Simulation summary

Q: What does r2SCAN-D4//ωB97X-D3(BJ) give for gaseous Ni(OMe)⁺ (triplet, cation of: methoxonickel) (remark: the singlet is spin-contaminated, so the true gap is probably about twice this)?
A: The electronic energy of the singlet relative to the triplet is 0.46 eV.

Task: estimate the LAK with a full core hole on r2SCAN geometries result for an O atom (neighbours Zn at 1.95 Å (which has 5 O), Zn at 2.10 Å (5 O), Zn at 2.11 Å (5 O), In at 2.22 Å (6 O)) in amorphous multicomponent oxide with In, Ga and Zn cations in a mole ratio of 2:1:2 (defect-free, melt-quenched sample 3, broadened by 1 eV, energy scale aligned to the experimental peak of ZnO) (remark: not checked against measurements; a learned potential made the glass).
Answer: peak cross-section of the O K-edge absorption (1st of 3 peaks) 1.28 Mb, peak cross-section of the O K-edge absorption (2nd of 3 peaks) 0.65 Mb and peak cross-section of the O K-edge absorption (3rd of 3 peaks) 0.50 Mb

Q: What does r2SCAN ΔSCF on r2SCAN+rVV10 geometries give for a Xe atom (no bond to the surface) of reacted XeF2 (split into Xe (with no bond to the surface), F (on P) and F (on In)) on bare, unpassivated (110) InP (coverage = 0.68/nm2) (remark: not checked against measurements; other products may be lower)?
A: The core-level Xe 3d5/2 binding-energy shift (relative to Xe bonded to 2 F in gaseous XeF2) is -4.28 eV, the initial-state part of the Xe 3d5/2 shift (relative to Xe bonded to 2 F in gaseous XeF2) is -2.55 eV and the final-state (screening) part of the Xe 3d5/2 shift (relative to Xe bonded to 2 F in gaseous XeF2) is -1.73 eV.

Q: What does HSE06 on r2SCAN geometries give for an In atom (bonded to 6 O; 3.08 Å from the defect) at interstitial H (charge +1; as a hydroxyl; nearest metals Zn at 2.4 Å, In at 2.6 Å, Ga at 2.7 Å, In at 3.1 Å and In at 3.1 Å) in amorphous multicomponent oxide with In, Ga and Zn cations in a mole ratio of 3:1:1 (remark: such values missed their lab check, which had only other elements; a learned potential made the glass)?
A: The quadrupole coupling C_Q of ¹¹⁵In is 285 MHz.